Q: What does ωB97M-V//ωB97X-D3(BJ) give for the gas-phase dissociative ionization e⁻ + FeCp(SiH3)(CO)2 → FeCp(CO)2 + SiH3⁺ + 2 e⁻ (remark: not checked against measurements; the double hybrid and the other functionals disagree)?
A: The thermochemical threshold energy at 0 K is 10.47 eV.

Task: estimate the r²SCAN-D4/SMD//B3LYP-D4 result for the rupture of the Si–N linkage upon HF2⁻ attack on Si(NHSiH3)(OH)2–NHSiH3 (a molecular model of silicon nitride) in aqueous media (1 M etchant, 3 more waters treated explicitly, associative channel) (remark: this method missed its lab check).
Answer: Gibbs energy of the reactant complex relative to the separated reactants (25 °C) 4.7 kJ/mol, Gibbs energy of the first transition state relative to the separated reactants (Si-F forms, 25 °C) 48.5 kJ/mol, Gibbs energy of the intermediate relative to the separated reactants (adduct, 25 °C) -2.7 kJ/mol, Gibbs energy of the second transition state relative to the separated reactants (Si-N breaks, 25 °C) 1.0 kJ/mol and Gibbs energy of the product complex relative to the separated reactants (25 °C) -23.6 kJ/mol

Q: What does PBE0-D3(BJ)//ωB97X-D3(BJ) give for the gas-phase dissociative ionization e⁻ + Si(tBu)F2 → SiF2 + tBu⁺ + 2 e⁻ (remark: not checked against measurements)?
A: The thermochemical threshold energy at 0 K is 8.21 eV.

Q: What does LDA on r²SCAN+rVV10 geometries give for tetragonal (P4mm) PbTiO3(001) sandwiched between short-circuited Pt(001) electrodes (17 cation planes thick, ending in PbO, fcc Pt strained to fit the film, single domain, with Ba in place of all the outermost cations at its top interface) (remark: not checked against measurements; carriers spilled into the film in r2SCAN+rVV10, so barriers and fields reflect a pinned band edge, not the interface; an interface reacted; such voltages were far off in lab checks, mostly with the wrong sign)?
A: The built-in voltage (top electron barrier minus bottom, at zero displacement field) is -0.38 V.